Computed values

* amorphous InGaO_x (In/Ga = 2/1), O atom (bonded to 2 In and 1 Ga; 3.91 Å from the defect) at an O vacancy holding two H (charge +2; as one H on metal and a hydroxyl; the missing O was bonded to 1 In and 2 Ga; nearest metals Ga at 2.0 Å, Ga at 2.1 Å, In at 2.4 Å, In at 3.0 Å and Ga at 3.7 Å): r²SCAN (remark: not checked against measurements; a learned potential made the glass; without the cell's charged background, about 0.2 eV higher per unit of positive charge; with the core hole its sign may differ) initial-state chemical shift of the O 1s binding energy from its mean in the defect-free film -0.31 eV, initial-state oxygen 1s core-electron binding energy minus that of the same atom without the defect -0.10 eV
* Si_Hf in a-Hf41Si11N48, mean over sites: PBEsol on r2SCAN geometries (remark: not checked against measurements; a learned potential made the glass; some hops don't start from their lowest state; only 2 sites gave a value; sites were chosen for an easy hop of the host's atom) solute–vacancy binding energy for an adjacent Hf vacancy (positive = attraction) 0.11 eV, relative activation energy for vacancy hopping vs Hf (barrier difference less binding) -1.01 eV